Computed values

formula  space group  system  method  remark  ΔE_sub [eV]
L12 Fe₃Pt  Pm3̄m  chromium dopant on a platinum site (Cr_Pt), 1 out of 8  GGA-PBEsol  doubtful  0.64
Ir4InSe8  I-4m2  Pt substituting for Ir, 1 in 8  OFR2  doubtful: it includes the strain energy of another functional's geometry  -0.46
AuInSn  P4₂/mmc  magnesium dopant on a tin site (Mg_Sn), 1 out of 8  r2SCAN+SOC  doubtful  -1.05
Pd₂Ge  P31m  lithium dopant on a palladium site (Li_Pd) (11-fold site), 1 out of 18  r2SCAN+SOC  doubtful: it includes the strain energy of another functional's geometry  -0.35